Simulation summary

Formula & Symmetry & System & Theory & Formation energy [eV per atom] & observed \\
\hline
SrCd2As2 & P-3m1 & - & r2SCAN+rVV10 & -0.78 & - \\
wurtz-stannite CdLi2SiS4 & - & - & r²SCAN & -1.14 & - \\
La3Al5O12 (lanthanum aluminum oxide) & Ia-3d, cubic & - & r²SCAN & -3.47 & - \\
Ta-Mo-Sn compound Ta2MoSn & P4/nmm, tetragonal & - & r²SCAN & 0.01 & - \\
Tl3ReO5 (thallium rhenium oxide) & P21, monoclinic & - & r²SCAN & -1.28 & - \\
CdAl2S4 & I-42m & - & r2SCAN+rVV10 & -1.14 & - \\
Ti2WO7 & C2/m & - & r2SCAN+U & -2.79 & - \\
Sr5Ti7O19 (strontium titanium oxide) & Pmma, orthorhombic & - & r2SCAN+U & -3.37 & - \\
Zr-Mn-Al compound Zr2MnAl3 & P63/mmc, hexagonal & - & r²SCAN & -0.54 & - \\
Rb2CuSb (rubidium copper antimonide) & Cmcm, orthorhombic & - & r²SCAN & -0.39 & - \\
SrY11Zn2S10 (strontium yttrium zinc sulfide) & P21/m, monoclinic & - & r²SCAN & -1.95 & - \\
MgCu2-type Al2Sr & Fd-3m, cubic & - & r²SCAN & -0.28 & - \\
MgWN2 (magnesium tungsten nitride) & P-6m2, hexagonal & - & r²SCAN & -1.05 & - \\
Ca5Sn2As6 (calcium tin arsenide) & Pbam, orthorhombic & - & r2SCAN+rVV10 & -1.04 & - \\
Sm-Re-Al compound Sm4Re3Al5 & C2, monoclinic & nonmagnetic calculation & r²SCAN & -0.39 & - \\
SrTa4O11 (strontium tantalum oxide) & P6322, hexagonal & - & r²SCAN & -3.22 & - \\
ZnSrBaTeO6 & R-3, rhombohedral & - & r2SCAN+rVV10 & -2.27 & - \\
ordered InI0.5Br0.5 & Amm2, orthorhombic & - & r2SCAN+rVV10 & -0.62 & - \\
La-Cu-Bi compound La3Cu3Bi4 & I-43d, cubic & - & HSEsol & -0.85 & - \\
Zr7Hf6AsN12 & P-6m2, hexagonal & - & r²SCAN & -1.87 & - \\
Sc2GeS & P4/nmm, tetragonal & - & r²SCAN & -1.47 & - \\
Mn14CuSe14At & I-4, tetragonal & - & r²SCAN & -0.85 & - \\
beta-V2O5 & - & - & r2SCAN+U+rVV10 & -2.25 & V2O5 (Pmmn): formation enthalpy = -373 kcal/mol (298 K) \\
barytocalcite Ba0.5Ca0.5CO3 & - & - & r²SCAN & -2.44 & - \\
Hf3Se2S4 & C2/m, monoclinic & - & r²SCAN & -1.73 & - \\
TlCdZr12C6Te4 & P-6, hexagonal & - & r²SCAN & -0.92 & - \\
NaSbTe2 & R-3m, rhombohedral & - & r2SCAN+rVV10 & -0.53 & - \\
Sr-Th-Bi compound SrThBi2 & R-3m, rhombohedral & - & r2SCAN+rVV10 & -1.02 & - \\
W8Cr7Sr16SbO48 & P1, triclinic & - & r2SCAN+U & -2.73 & - \\
Hf9Ta7N24 (hafnium tantalum nitride) & R-3, rhombohedral & - & r²SCAN & -1.57 & - \\
Hf2BiH (hafnium bismuth hydride) & P4/nmm, tetragonal & - & r2SCAN+rVV10 & -0.30 & - \\
Ca2TbAu2As2 (calcium terbium gold arsenide) & R-3m, rhombohedral & - & r²SCAN & -1.07 & - \\